Formula	Symmetry	experiment	Theory	Remark	Incompressibility [GPa]
ZrSi2C3	Cm	-	MACE-MPA-0 (machine-learned potential)	-	182
CaPtP	P2₁3	-	GGA-PBEsol	-	100
YScPd₂	P4/mmm	-	PET-MAD-S 1.6 (machine-learned potential)	-	86
PdNiSi₂	P2₁/m	-	GGA-PBEsol	-	179
Fe3NiN	Pm-3m	-	r²SCAN	-	204
Ti₄Ni₂Al₅	P2/m	-	MACE-MPA-0 (machine-learned potential)	doubtful: it relaxed to a cell whose proportions differ from the given one's by over 8%	113
CsRbCa₂Bi₂	P4mm	-	r²SCAN	-	17
CdHgZn2Sn4Sb8	C2	-	MACE-MPA-0 (machine-learned potential)	-	39
VMoSiGe₃	Cm	-	PET-OMat-S (machine-learned potential)	-	151
Sc₆GeTe₅	C2/m	-	MACE-MPA-0 (machine-learned potential)	-	58
TiMoAl₂	Imm2	-	GGA-PBEsol	-	147
Ag₁₀Cu₃Au	Pm	-	PET-OMat-S (machine-learned potential)	-	96
CaSnO3	Cmcm	CaSnO3 (Pnma): bulk modulus 163 GPa	r²SCAN	-	149
Ta4NbW5	P4/mmm	-	PET-MAD-S 1.6 (machine-learned potential)	-	181
Ba₃STeSe	P2/m	-	SevenNet-0 (machine-learned potential)	-	37
Cs₂MgSn	Cmcm	-	PET-OMat-S (machine-learned potential)	-	10